DFT results

In2GaAl3As6 in P31m / optB88-vdW / calculated maximum gap around the Fermi energy: 0.745 eV / calculated energy of the lowest unoccupied state relative to the highest occupied state: 0.745 eV